monoclinic HfO2, nearest-neighbor Lu_Hf–Va_O pair, net charge 0, electron spin 1/2, host O site with 3 bonds to Hf averaging 2.08 Å, symmetry close to C1; DD-PBE0 on HSE06 geometries; sum of Hf atomic spin populations 0.52 electrons; sum of Lu atomic spin populations 0.15 electrons; sum of O atomic spin populations 0.33 electrons